Calculated properties

Crystal & Symmetry & Case & Method & Result \\
\hline
TaPd$_5$ & #12 & (100) face & r²SCAN & electron work function 4.5 eV \\
Zn$_3$In$_2$F$_8$ & #166 & - & r²SCAN & atomic volume 18 Å³ per atom \\
Mn3Pd5 & Cmmm & (221) surface & r²SCAN & adsorption energy E$_{ads}$ of H at the r2SCAN level -0.52 eV; adsorption energy E$_{ads}$ of O at the r2SCAN level -0.23 eV; r2SCAN adsorption energy of H relative to that of O -0.29 eV \\
Sr2CdO3 & C2/c & - & the study of doping limits (r2SCAN, against HSE06's band edges) & n-type Fermi-level limit below E$_C$ 0.43 eV \\
Ti$_2$Ge & #189 & - & r2SCAN+rVV10 & elongation of the Wulff shape 1; ECS flatness 1.064; average surface energy of the equilibrium crystal shape 2.30 J m⁻²; formation energy at a particle size of 5 nm -0.403 eV atom⁻¹; sphericity Ψ of the equilibrium particle shape 0.96 \\
Ba5P4 & Cmce & - & r2SCAN+rVV10 & formation energy per atom -1.3 eV atom⁻¹ \\
Y4AlSe2 & R-3m & - & r²SCAN & average surface energy of the equilibrium crystal shape 0.82 J m⁻²; ECS flatness 1; elongation of the Wulff shape 1.08; sphericity Ψ of the equilibrium particle shape 0.87; formation energy at a particle size of 5 nm -1.031 eV atom⁻¹ \\
La$_3$Pd$_4$ & #148 & (10$\bar{1}$0) face & r²SCAN & surface energy σ 0.9 J m⁻² \\
BaMg$_2$Si$_2$O$_7$ & #63 & (110) face & band alignment in G0W0 (on r2SCAN's bands) & E$_{vac}$ − E$_{VBM}$ (G0W0, lowest-energy surface) 8.61 eV; electron affinity χ of the lowest-energy surface from G_0W_0 1.05 eV \\
Y$_2$Hf$_2$N$_3$ & #166 & (01$\bar{1}$8) face & r²SCAN & surface energy σ 1.2 J m⁻² \\
Pd8Te & I4/mmm & - & r²SCAN & magnetic moment 0.0 μB/atom \\
FeCo2Al2 & I4/mmm & (110) surface, slab: large & RPBE & O adsorption energy (RPBE) -0.718 eV \\
SmGeO & #166 & (10$\bar{1}$4) face & r²SCAN & surface energy σ 0.8 J m⁻² \\
BaMg$_6$Zn$_2$ & #123 & (112) face & r²SCAN & r2SCAN energy change on adsorption of H$_2$ without dissociation -0.06 eV \\
Ni$_4$Ga$_3$Si & #229 & - & r²SCAN & ρ$_{calc}$ 8.43 g cm⁻³; decomposition energy ΔE$_d$ (compound minus competing phases) 118 meV per atom; cohesive energy E$_c$ 4.32 eV atom⁻¹; Fermi-level density of states 0.34 per eV per atom \\
AgBiOTe & P4/nmm & - & r²SCAN & atomic volume 21 Å³ per atom \\